Computed values

crystal	space group	case	method	remark	surface energy σ [J/m^2]
Ca3NAs	Pnma	(001) surface, 10.0 Å film	PBE	doubtful: it includes the strain energy of another functional's geometry	0.9
HfSnO4	P21/m	(001) slab, film thickness 13.6 Å	PBE	-	1.2